At the r²SCAN level, Sr3Ni2Rh7 intermetallic (space group R-3m) shows an intraband plasma frequency of 3.42 eV, a square root of the mean-square Fermi velocity of 3.15 ×10⁵ m/s, an electrical resistivity times electron MFP of 15.3 ×10⁻¹⁶ Ω m², a minimum plasma frequency of 1.55 eV, a maximum plasma energy ħω_p of 4.04 eV and a resistivity scaling figure of merit ρλ for the best axis of 11.4 ×10⁻¹⁶ Ω m². At the r²SCAN level, La3Ni7Ru2 intermetallic (space group R-3m) shows an intraband plasma frequency of 1.85 eV, a square root of the mean-square Fermi velocity of 2.05 ×10⁵ m/s, an electrical resistivity times electron MFP of 32.8 ×10⁻¹⁶ Ω m², a minimum plasma frequency of 1.62 eV, a maximum plasma energy ħω_p of 1.95 eV and a resistivity scaling figure of merit ρλ for the best axis of 29.8 ×10⁻¹⁶ Ω m². According to r²SCAN, Eu2Co12P7 (space group P-6) has an intraband plasma frequency of 1.40 eV, a square root of the mean-square Fermi velocity of 1.53 ×10⁵ m/s, an electrical resistivity times electron MFP of 43.0 ×10⁻¹⁶ Ω m², a minimum plasma frequency of 1.00 eV, a maximum plasma energy ħω_p of 1.98 eV and a resistivity scaling figure of merit ρλ for the best axis of 23.7 ×10⁻¹⁶ Ω m². According to r²SCAN, Ir5Zn (space group P4/mmm) has an intraband plasma frequency of 7.10 eV, a square root of the mean-square Fermi velocity of 5.51 ×10⁵ m/s, an electrical resistivity times electron MFP of 5.85 ×10⁻¹⁶ Ω m², a minimum plasma frequency of 5.39 eV, a maximum plasma energy ħω_p of 7.82 eV and a resistivity scaling figure of merit ρλ for the best axis of 4.88 ×10⁻¹⁶ Ω m². At the r²SCAN level, Hf3C2 (space group Fddd) shows an intraband plasma frequency of 2.77 eV, a square root of the mean-square Fermi velocity of 4.03 ×10⁵ m/s, an electrical resistivity times electron MFP of 27.1 ×10⁻¹⁶ Ω m², a minimum plasma frequency of 2.40 eV, a maximum plasma energy ħω_p of 3.39 eV and a resistivity scaling figure of merit ρλ for the best axis of 19.2 ×10⁻¹⁶ Ω m². According to r²SCAN, LaZn (space group Pnma) has an intraband plasma frequency of 2.51 eV, a square root of the mean-square Fermi velocity of 3.37 ×10⁵ m/s, an electrical resistivity times electron MFP of 28.9 ×10⁻¹⁶ Ω m², a minimum plasma frequency of 2.27 eV, a maximum plasma energy ħω_p of 2.87 eV and a resistivity scaling figure of merit ρλ for the best axis of 25.6 ×10⁻¹⁶ Ω m². At the r²SCAN level, ScMgIr intermetallic (space group I4mm) shows an intraband plasma frequency of 0.82 eV, a square root of the mean-square Fermi velocity of 3.24 ×10⁵ m/s, an electrical resistivity times electron MFP of 279 ×10⁻¹⁶ Ω m², a minimum plasma frequency of 0.69 eV, a maximum plasma energy ħω_p of 1.03 eV and a resistivity scaling figure of merit ρλ for the best axis of 199 ×10⁻¹⁶ Ω m². According to r²SCAN, Hf2Zn3Al intermetallic (space group Fmmm) has an intraband plasma frequency of 3.77 eV, a square root of the mean-square Fermi velocity of 4.83 ×10⁵ m/s, an electrical resistivity times electron MFP of 17.6 ×10⁻¹⁶ Ω m², a minimum plasma frequency of 3.50 eV, a maximum plasma energy ħω_p of 4.17 eV and a resistivity scaling figure of merit ρλ for the best axis of 15.5 ×10⁻¹⁶ Ω m².